Computed values

At the r2SCAN meta-GGA level, a (1 1 1)-oriented surface of Pt<sub>2</sub>ZnAl (Fm-3m, No. 225) shows a surface energy per unit area of 1.40 J m-2.

At the r2SCAN+rVV10 level, a (1 1 -1)-oriented surface of Ag<sub>2</sub>In<sub>2</sub>SiSe<sub>6</sub> (Cc, No. 9) shows a surface energy per unit area of 0.44 J m-2.

At the r2SCAN meta-GGA level, a (1 1 -1)-oriented surface of Ca<sub>7</sub>CuV<sub>8</sub>O<sub>16</sub> (C2, No. 5) shows a surface energy per unit area of 1.26 J m-2.

At the r2SCAN meta-GGA level, a (2 1 1)-oriented surface of HfAl<sub>2</sub> (Fd-3m, No. 227) shows a surface energy per unit area of 1.79 J m-2.

According to r2SCAN+rVV10, a (1 0 2)-oriented surface of HgGeSb<sub>2</sub> (I-42d, No. 122) has a surface energy per unit area of 0.52 J m-2.

At the r2SCAN meta-GGA level, a (10-11)-oriented surface of Ti<sub>2</sub>Co<sub>3</sub>Sn (P-3m1, No. 164) shows a surface energy per unit area of 2.50 J m-2.

At the r2SCAN meta-GGA level, a (3 1 2)-oriented surface of TaNb<sub>6</sub>Au (Pm-3, No. 200) shows a surface energy per unit area of 2.52 J m-2.

According to r2SCAN meta-GGA, a (1 3 0)-oriented surface of ordered Cs<sub>0.25</sub>Na<sub>0.75</sub>Li<sub>3</sub>SiO<sub>4</sub> (I4/m, No. 87) (remark: may be polar) has a surface energy per unit area of 0.92 J m-2.